{"formula": "F₅SrTi", "sg": "C2/c, monoclinic", "case": "substitutional lead on the titanium site, 1 in every 4 substituted", "xc": "HSE06", "net spin moment of the cell [μB]": 2, "largest spin moment on one atom [μB]": 0.769}
{"formula": "AgF₄Fe", "sg": "Cmcm, orthorhombic", "case": "substitutional tin on the iron site, 1 in every 6 substituted", "xc": "r2SCAN", "remark": "not the ground state", "net spin moment of the cell [μB]": 24, "largest spin moment on one atom [μB]": 4.065}
{"formula": "AsGa", "case": "substitutional sodium on the gallium site, 1 in every 16 substituted", "xc": "HISS", "remark": "doubtful", "net spin moment of the cell [μB]": 0.250, "largest spin moment on one atom [μB]": 0.020}
{"formula": "rock-salt AlN", "case": "substitutional germanium on the nitrogen site, 1 in every 27 substituted", "xc": "PBEsol", "remark": "doubtful", "net spin moment of the cell [μB]": 0.407, "largest spin moment on one atom [μB]": 0.066}
{"formula": "MnPSe₄", "sg": "C2/m, monoclinic", "case": "substitutional chlorine on the selenium site (next to 1 Mn and 2 P), 1 in every 24 substituted", "xc": "HSE06", "net spin moment of the cell [μB]": 14.41, "largest spin moment on one atom [μB]": 3.613}
{"formula": "Na₃NpO₄", "sg": "Fmmm, orthorhombic", "case": "substitutional nitrogen on the oxygen site (site 2 of 3), 1 in every 16 substituted", "xc": "HLE16", "remark": "doubtful", "net spin moment of the cell [μB]": 6.999, "largest spin moment on one atom [μB]": 2.826}
{"formula": "GaIn₅P₅Sb", "sg": "Pmm2, orthorhombic", "case": "neutral indium vacancy (site 2 of 5), 24-atom simulation cell", "xc": "r²SCAN+D3(BJ)-ATM", "remark": "doubtful", "net spin moment of the cell [μB]": 0.271, "largest spin moment on one atom [μB]": 0.033}
{"formula": "BaBi₄Mg₂Sr", "sg": "I4mm, tetragonal", "case": "substitutional lead on the bismuth site (site 2 of 3), 1 in every 20 substituted", "xc": "PBEsol", "remark": "doubtful: the moment doesn't fit the electron count, so bands are partly filled on this k-mesh", "net spin moment of the cell [μB]": 0.881, "largest spin moment on one atom [μB]": 0.040}
{"formula": "As₃GaIn₅Sb₃", "sg": "P3m1, trigonal", "case": "neutral indium vacancy (site 4 of 5), 36-atom simulation cell", "xc": "optPBE-vdW", "remark": "doubtful", "net spin moment of the cell [μB]": 0.358, "largest spin moment on one atom [μB]": 0.043}
{"formula": "chalcopyrite P₂SnZn", "case": "substitutional tantalum on the tin site, 1 in every 8 substituted", "xc": "r2SCAN", "net spin moment of the cell [μB]": 1, "largest spin moment on one atom [μB]": 0.530}
{"formula": "1T-PtS2", "sg": "P-3m1", "case": "V substituting for Pt, 25% V", "xc": "r²SCAN+D3(BJ)", "remark": "doubtful: the moment doesn't fit the electron count, so bands are partly filled on this k-mesh", "net spin moment of the cell [μB]": 1.284, "largest spin moment on one atom [μB]": 1.455}
{"formula": "Mg₂O₄Si", "sg": "P-3m1, trigonal", "case": "substitutional platinum on the magnesium site (site 2 of 2), 25% Pt doping", "xc": "r²SCAN+SOC", "net spin moment of the cell [μB]": 1.94, "largest spin moment on one atom [μB]": 1.335, "largest orbital moment on one atom, in size [μB]": 0.422}
{"formula": "GaO₈V₃", "sg": "Cm, monoclinic", "case": "substitutional titanium on the vanadium site (site 1 of 3), 11.1% Ti doping", "xc": "LDA", "net spin moment of the cell [μB]": 4.935, "largest spin moment on one atom [μB]": 0.902}
{"formula": "CsCuC2", "sg": "P42/mmc", "case": "neutral Cu vacancy, 32-atom cell", "xc": "r²SCAN+D3(BJ)-ATM", "net spin moment of the cell [μB]": 0.909}
{"formula": "Ga₇Te₁₀", "sg": "R32, rhombohedral", "case": "substitutional zirconium on the gallium site (site 1 of 3), 1 in every 14 substituted", "xc": "LDA", "net spin moment of the cell [μB]": 1.001, "largest spin moment on one atom [μB]": 0.367}
{"formula": "CrPO4F", "sg": "C2/c", "case": "neutral P interstitial, 28-atom cell", "xc": "LDA", "net spin moment of the cell [μB]": 13, "largest spin moment on one atom [μB]": 3.932}
{"formula": "CuO₃Si", "sg": "Pmma, orthorhombic", "case": "substitutional phosphorus on the oxygen site (2-fold site), 1 in every 18 substituted", "xc": "r²SCAN+rVV10", "remark": "not the ground state", "net spin moment of the cell [μB]": 7, "largest spin moment on one atom [μB]": 0.797}
{"formula": "AlCoMn₂", "sg": "F-43m, cubic", "case": "substitutional palladium on the cobalt site, 1 in every 8 substituted", "xc": "MS0", "remark": "doubtful: the run may have ended in a false, metastable or unconverged electronic or spin state", "net spin moment of the cell [μB]": 65, "largest spin moment on one atom [μB]": 3.635}
{"formula": "cubic F₆MgZr", "case": "substitutional bismuth on the zirconium site, 1 in every 4 substituted", "xc": "r2SCAN", "net spin moment of the cell [μB]": 1, "largest spin moment on one atom [μB]": 0.199}
{"formula": "CuKTe", "sg": "P-6m2, hexagonal", "case": "neutral copper vacancy, 24-atom simulation cell", "xc": "PBEsol", "remark": "doubtful", "net spin moment of the cell [μB]": 0.129, "largest spin moment on one atom [μB]": 0.014}
{"formula": "In6As5Sb", "sg": "P-4m2", "case": "Zn substituting for In (site 3 of 3), 8.33% Zn", "xc": "LDA", "remark": "doubtful", "net spin moment of the cell [μB]": 0.000, "largest spin moment on one atom [μB]": 0.000}
{"formula": "Sr2MnAsO6", "sg": "I4/m", "case": "neutral Mn vacancy, 40-atom cell", "xc": "WC", "net spin moment of the cell [μB]": 9, "largest spin moment on one atom [μB]": 2.678}
{"formula": "tetragonal O₃SrTi", "case": "substitutional cobalt on the titanium site, 1 in every 8 substituted", "xc": "r²SCAN+rVV10", "net spin moment of the cell [μB]": 5, "largest spin moment on one atom [μB]": 3.268}
{"formula": "Cd4Hg2Se3Te3", "sg": "P3m1", "case": "Ag substituting for Hg (next to 1 Se and 3 Te), 1 in 6", "xc": "OFR2", "remark": "doubtful: the moment doesn't fit the electron count, so bands are partly filled on this k-mesh", "net spin moment of the cell [μB]": 0.555, "largest spin moment on one atom [μB]": 0.058}